Simulation summary

crystal	theory	remark	result
Fm-3m LaS(100)/R-3m RbDyS2(0001) interface	r²SCAN+rVV10	this method failed a lab check: work of separation	separation work 0.190 J/m²
WSeS on PtTeS	r²SCAN+rVV10	-	interlayer binding energy 16.4 meV Å⁻²; interfacial distance 3.28 angstrom; interface dipole potential step -0.141 eV